DFT results

Ir on Zr's site in monoclinic ZrO2 in P21/c (net spin 2 μB at charge +1 and 1 μB at charge 0) was studied in HSE06 (remark: the spin is unsure; such barriers missed their lab check, and real ones can be far lower), where its Marcus barrier height for electron trapping at the defect with charge +1 equals 2.14 eV.
Within DD-r2SCAN, Bi on Si's site next to interstitial N in diamond cubic Si in Fd-3m (net spin 1 μB at charge +1 and 0 μB at charge 0) (remark: other motions may carry the capture; such barriers missed their lab check, and real ones can be far lower) is found to have a Marcus barrier height for electron trapping at the defect with charge +1 of 0.17 eV.
Within HSE06, the Zn_Ga–V_As pair in ZB gallium monoarsenide (total spin moment of 1 μB in the +1 charge state and 0 μB in the 0 charge state, with a metastable structure in the 0 charge state) (remark: one charge is never the lowest (negative U); other motions may carry the capture; one vibration describes it poorly; from an extrapolated curve; such barriers missed their lab check, and real ones can be far lower) is found to have a Marcus barrier height for electron trapping at the defect with charge +1 of 0.11 eV.
The point defect S_O in cassiterite (tin(IV) oxide) (overall spin moment 1 μB when the defect charge is +5, 0 μB when it is +4) was studied in HSE06 (remark: one charge is never the lowest (negative U); the same atoms are lower as another defect; it has rearranged away from the named sites; an unsure charge correction; such barriers missed their lab check, and real ones can be far lower), where its Marcus barrier height for electron trapping at the defect with charge +5 equals 0.08 eV, its classical hole-capture energy barrier from the crossing of the configuration-coordinate curves, initial charge +4 equals 0.14 eV and its nonradiative hole capture barrier in the Marcus approximation, charge state +4 before capture equals 0.12 eV.
The point defect V_Zn in zinc-blende ZnSe (overall spin moment 1 μB when the defect charge is -1, 0 μB when it is -2) was studied in DD-r2SCAN (remark: from an extrapolated curve; such barriers missed their lab check, and real ones can be far lower), where its Marcus barrier height for electron trapping at the defect with charge -1 equals 2.50 eV and its nonradiative hole capture barrier in the Marcus approximation, charge state -2 before capture equals 0.23 eV.
The point defect C_O in hexagonal lanthanum sesquioxide (total spin moment of 1 μB in the +3 charge state and 2 μB in the +2 charge state, with a metastable structure in the +2 charge state) was studied in DD-r2SCAN (remark: one charge is never the lowest (negative U); such barriers missed their lab check, and real ones can be far lower), where its Marcus barrier height for electron trapping at the defect with charge +3 equals 0.03 eV.
Within DD-r2SCAN, the F_C–F_i pair in 4H-carborundum (k configuration on the C sublattice, M(q = +2) = 0 μ_B, M(q = +1) = 1 μ_B) (remark: such barriers missed their lab check, and real ones can be far lower) is found to have a Marcus barrier height for electron trapping at the defect with charge +2 of 0.98 eV.
Within HSE06, the point defect Ta_Al in w-aluminium nitride (overall spin moment 1 μB when the defect charge is +1, 2 μB when it is 0) (remark: such barriers missed their lab check, and real ones can be far lower) is found to have a Marcus barrier height for electron trapping at the defect with charge +1 of 0.20 eV.
Within r²SCAN, the Al_Zr–H_i pair in ordered Hf0.5Zr0.5O2 in Pc (total spin moment of 1 μB in the -1 charge state and 0 μB in the -2 charge state, with a metastable structure in the -1 charge state) (remark: one charge is never the lowest (negative U); such barriers missed their lab check, and real ones can be far lower) is found to have a Marcus barrier height for electron trapping at the defect with charge -1 of 0.07 eV.
Within HISS, the point defect Ni_i in α-aluminum(III) oxide in R-3c (overall spin moment 2 μB when the defect charge is +2, 1 μB when it is +1) (remark: such barriers missed their lab check, and real ones can be far lower) is found to have a Marcus barrier height for electron trapping at the defect with charge +2 of 1.17 eV, a classical hole-capture energy barrier from the crossing of the configuration-coordinate curves, initial charge +1 of 2.09 eV and a nonradiative hole capture barrier in the Marcus approximation, charge state +1 before capture of 1.88 eV.
Within HISS, the H_i–O_i pair in monoclinic hafnium(IV) oxide (total spin moment of 1 μB in the +2 charge state and 0 μB in the +1 charge state, with a metastable structure in the +1 charge state) (remark: the pair isn't bound at some charges; one vibration describes it poorly; one charge is only metastable; from an extrapolated curve; such barriers missed their lab check, and real ones can be far lower) is found to have a Marcus barrier height for electron trapping at the defect with charge +2 of 1.83 eV.
The point defect Ag_C in diamond (carbon) (overall spin moment 2 μB when the defect charge is -1, 1 μB when it is -2) was studied in r²SCAN (remark: the spin is unsure; the carrier changes its orbital on the way; such barriers missed their lab check, and real ones can be far lower), where its Marcus barrier height for electron trapping at the defect with charge -1 equals 0.27 eV.